First-principles data

HfO2 [Pca21], Ti on Hf's site next to a vacancy of O, charge +1, spin 1/2, on the O site with 4 Hf at a mean 2.18 Å, about C1 symmetry, nucleus: Hf with 7 O at 2.03 to 2.26 Å, 3.36 Å from the atom with the most spin by r2SCAN on HSE06 geometries (remark: the electron may be partly the host's own) -> net spin on the atom (in its Voronoi cell) 0.004 electrons